Calculated properties

1. Li4OsO5 in I4/m, (110) surface: r2SCAN valence band maximum below the vacuum level 4.6 eV
2. Nb2FeB2 in P4/mbm, (110) surface: r2SCAN E_surf 3.4 J/m²
3. HgSnAs2 in I-42d: Boltzmann equation in r²SCAN wave-like tunneling fraction of the lattice thermal conductivity at 300 K from the Boltzmann transport equation with r2SCAN 7.29 %, mean relative spectral width of the phonon modes at 300 K from Boltzmann transport theory at the r²SCAN level 2.36 %
4. LaMoO3 in Pnma, temperature: 300, mass of: La, mass: 88.9: Boltzmann equation in the hybrid HSE06, with La's mass set to 88.9 phonon ⟨Γ/ω⟩ at 300 K (HSE06, BTE, modified mass for one element) 2.15 %, relative coherence contribution to the lattice thermal conductivity at 300 K (BTE, HSE06, mass of one element modified) 7.59 %, proportion of heat-carrying phonon scattering due to 4-phonon interactions at 300 K (Peierls-Boltzmann equation, HSE06 hybrid functional, one element assigned a different mass) 7.2 %, κ_L-weighted median phonon MFP at 300 K (HSE06 BTE, one element's atomic mass modified) 29.8 nm
5. Mg2Ga2TeS4 in P-3m1: Boltzmann equation in r²SCAN+rVV10 (remark: without scattering by electrons; metallic, and in good metals electrons carry most of the heat; the lattice part leaves out scattering by electrons, so may be too high) lattice thermal conductivity anisotropy κ_max/κ_min at 300 K (dispersion-corrected r2SCAN) 7.4, minimum principal component of κ_ph(300 K) from the BTE at the r²SCAN level 1.10 W/m·K, mean κ_lat at T = 300 K obtained by solving the phonon Boltzmann equation with r2SCAN force constants 5.76 W/m·K
6. Fe3Co3Si2 in R3m, j: 0.4, double counting: fixed, bands: r2scan, kelvin: 600: r²SCAN+DMFT at 600 K with J = 0.4 eV and a fixed double counting resistivity change with the assumed scattering rate scaled by 0.1 13 %, electronic thermal conductivity κ_e in the paramagnetic state at 600 K from DMFT 12.1 W/m·K
7. AgZnInS3 in Cm: perturbation theory (r²SCAN) clamped-ion permittivity ε_∞ used for AMSET transport calculations 6.3
8. NaInSn2 in P212121: r²SCAN+rVV10 heat of formation -0.2 eV per atom